Calculated properties

Compound  Symmetry  Case  Theory  Remark  Result
Si  Fd-3m  interstitial K at the 30° Shockley partial, Burgers vector 1/6⟨112⟩, line along ⟨110⟩, glide plane (111), core structure: glide set, with its core atoms paired along the line, one defect per 15.4 Å of line  r²SCAN  this method missed its lab check  binding energy to the dislocation in charge state +1 (positive = attractive) 3.84 eV
tungsten  No. 229  Mo on W's site at the 1/2⟨111⟩ edge dislocation, Burgers vector 1/2⟨111⟩, line along ⟨112⟩, glide plane (110), one defect per 7.7 Å of line  r²SCAN on PBEsol geometries  this method missed its lab check  dislocation binding energy Eb (Eb > 0 means attraction) 0.12 eV
gallium nitride  No. 186  interstitial Mg at the threading mixed (a+c) dislocation, Burgers vector 1/3⟨11-23⟩, line along [0001], glide plane (1-100), lowest core structure found, one defect per 10.4 Å of line  r²SCAN  this method missed its lab check in Si; the core shifts or is rebuilt, so it depends on the defects' spacing; may not be converged with the cell's size; the clean core glided as it trapped holes  Eb to the dislocation (Eb > 0 attractive), EF − E_VBM = 0.5 eV 3.49 eV; Eb to the dislocation (Eb > 0 attractive), EF − E_VBM = 1.99 eV 5.65 eV
Mo  Im-3m  interstitial Cl at the 1/2⟨111⟩ edge dislocation, Burgers vector 1/2⟨111⟩, line along ⟨112⟩, glide plane (110), one defect per 7.7 Å of line  RPBE on PBEsol geometries  the same calculation in r2SCAN missed its lab check in other metals  dislocation binding energy Eb (Eb > 0 means attraction) 4.58 eV
Cu  Fm-3m  interstitial H at the 1/2⟨110⟩ 60° dislocation, Burgers vector 1/2⟨110⟩, line along ⟨110⟩, glide plane (111), one defect per 7.6 Å of line  RPBE on PBEsol geometries  the same calculation in r2SCAN missed its lab check  dislocation binding energy Eb (Eb > 0 means attraction) 0.09 eV
GaAs  F-43m  Zn on Ga's site at the As core of the 30° Shockley partial, Burgers vector 1/6⟨112⟩, line along ⟨110⟩, glide plane (111), core structure: glide set, with its core atoms paired along the line, one defect per 16.0 Å of line  HSE06 on r²SCAN geometries  the same calculation in r2SCAN missed its lab check in Si; includes the potential of a charged line, which depends on the cell  binding energy to the dislocation in charge state -1 (positive = attractive) 0.38 eV
SiC  P63mc  Si vacancy at the C core of the basal 90° Shockley partial, 4H polytype, Burgers vector 1/3⟨1-100⟩, line along ⟨11-20⟩, glide plane (0001), core structure: glide set, with the single-period reconstruction, one defect per 12.3 Å of line  dielectric-dependent r²SCAN hybrid on r²SCAN geometries  the same calculation in r2SCAN missed its lab check in Si; may include the metastable core's own relaxation; a neighbour fills the vacancy at the core or in the bulk  binding energy to the dislocation (positive = attractive) for a mid-gap Fermi level, charge state 0 at the core and +1 in the bulk 3.57 eV